Simulation summary

Crystal  Space group  System  Method  Volume [Å³ per atom]
CsTaF₃  P6₃/mmc  -  PBEsol  18.3
Ni₂SnSb  P6̄m2  -  LAK  17.9
Nb₂Ni₃  I4/mmm  -  PET-OMat-S (machine-learned potential)  13.9
Ru₂Ir₃Co  Amm2  +2% uniaxial strain along [100]  SevenNet-0 (machine-learned potential)  13.9